{"formula": "(0001)-oriented wurtzite GaN between short-circuited (110)-oriented WSi2 electrodes", "case": "8 cation planes thick, tetragonal WSi2 strained to fit the film, abrupt single-domain model, at the interface that the polarization points away from", "xc": "r2SCAN+rVV10", "remark": "not checked against measurements; the electrode is strained by up to 6.1%; an electrode reconstructed", "interfacial separation (outermost film cations to first electrode plane) [angstrom]": 2.76, "corrugation of the electrode plane nearest the film [angstrom]": 1.36, "Bader charge per unit area of the electrode half nearer the interface [e/nm²]": 5.40, "average Bader charge of the film's outermost N atoms [e]": -1.69, "maximum vertical offset Δz of the film's N from its outermost cations (positive toward the electrode) [angstrom]": 0.85}
{"formula": "amorphous indium gallium zinc oxide with an atomic ratio of In:Ga:Zn = 1:3:6", "case": "Ga atom (neighbours O at 1.78, 1.90, 1.93 and 1.97 Å; nearest metal Ga at 2.84 Å; 2.37 Å from the defect) at an O vacancy (charge +2; the missing O was bonded to 1 Ga and 2 Zn; nearest metals Zn at 1.9 Å, Ga at 2.4 Å, Zn at 2.5 Å, Ga at 2.8 Å and Zn at 3.6 Å)", "xc": "r2SCAN meta-GGA", "remark": "not checked against measurements; a learned potential made the glass; without the cell's charged background, about 0.2 eV higher per unit of positive charge; with the core hole its sign may differ", "initial-state chemical shift of the Ga 1s binding energy from its mean in the defect-free film [eV]": 0.60, "change in the atom's initial-state Ga 1s binding energy on introducing the defect [eV]": 0.76}